DFT results

crystal; case; functional; remark; transition-state energy relative to that on the clean surface, both referenced to the gas phase [eV]
reaction Ru(CH2CHCHCH2)(PhEt)* + O* → Ru(CH2CHCHCH)(PhEt)* + OH* on Ru(0001) precovered with 5.0 O per nm²; 1.59 nm² cell, PhEt: ethylbenzene; optB88-vdW//rev-vdW-DF2; "the same calculation in rev-vdW-DF2 missed its lab check on clean surfaces' barriers; the clean surface's cell may differ in width"; 1.03